Computed values

With PBE, we obtain for a neutral Si-on-Ge antisite (site 2 of 3) in monoclinic Ge<sub>3</sub>Si<sub>3</sub>N<sub>8</sub> (Cc) (cell size N<sub>atoms</sub> = 28) an average outward displacement of the defect's nearest neighbors of -0.085 Å and a largest atomic shift in the host crystal of 0.100 Å.
Calculations on Sb substituting for Te (next to 2 Cd and 4 Pb) in Pb4CdTe5 (I4/m) (1 in 20) with r2SCAN yield a unit-cell edge length a of 10.14 Å, a lattice parameter c of 6.490 Å, a ⟨d<sub>NN</sub>⟩ (dopant site, 6-fold coordination) of 3.095 Å and a per-atom volume change ΔV/V<sub>0</sub> of -0.417 %.
With r2SCAN, we obtain for the (010) surface of CdHgZn2S4 (Cm) (9.9 Å film) (remark: doubtful: it includes the strain energy of another functional's geometry) a γ<sub>surf</sub> of 0.31 J/m².
Calculations on a neutral missing La atom in tetragonal lanthanum aluminium oxide (I4/mcm) (40-atom simulation cell, with respect to the elemental phases) with PBE yield a defect formation energy of 11.93 eV.